Simulation summary

Formula; Symmetry; System; Method; Average H–W bond length over 2 bonds to the defect H [Å]
2H-WSe2; P63/mmc; Cl on Se's site next to interstitial H, 2H polytype, at the measured lattice, charge -1, Cs symmetry; GGA-PBEsol; 1.832